Calculated properties

Within PET-OMat-S (machine-learned potential), SnBa5 (P4/mmm) (on the lattice of Ba5Ga) is found to have a C44 of 9.11 GPa, a Hill-averaged Poisson ratio of 0.230, a polycrystalline longitudinal sound velocity of 2.277 km/s, a transverse wave speed cT in a polycrystalline solid of 1.348 km/s and a ΘD (elastic) of 118.0 K.

Within SevenNet-l3i5 (machine-learned potential), HfNi2Ge2 (I4/mmm) is found to have a C44 of 32.48 GPa, a Hill-averaged Poisson ratio of 0.422, a polycrystalline longitudinal sound velocity of 4.452 km/s, a transverse wave speed cT in a polycrystalline solid of 1.633 km/s and a ΘD (elastic) of 224.0 K.

WSrO4 (I4_1/amd) was studied in SevenNet-0 (machine-learned potential), where its C44 equals 18.66 GPa, its Hill-averaged Poisson ratio equals 0.347, its polycrystalline longitudinal sound velocity equals 4.047 km/s, its transverse wave speed cT in a polycrystalline solid equals 1.958 km/s and its ΘD (elastic) equals 251.1 K.

Sn2AgCo9 (P-3m1) was studied in MACE-MPA-0 (machine-learned potential), where its C44 equals 28.96 GPa, its Hill-averaged Poisson ratio equals 0.418, its polycrystalline longitudinal sound velocity equals 4.765 km/s, its transverse wave speed cT in a polycrystalline solid equals 1.785 km/s and its ΘD (elastic) equals 257.0 K.